{"formula": "perovskite-type SrTiO₃/SrZrO₃ superlattice with (001) interfaces", "case": "3/1 cation-layer stacking, stress-free", "xc": "HSE06 on r²SCAN+rVV10 geometries", "remark": "not checked against measurements", "E − 0.75 E(perovskite SrTiO₃) − 0.25 E(perovskite SrZrO₃) [meV per formula unit]": 54.0}